DFT results

In5N2As3 [R3m], (11-20) surface, 4.0 Å thick film / PET-OMAD-S (machine-learned potential) / surface energy: 0.33 J/m²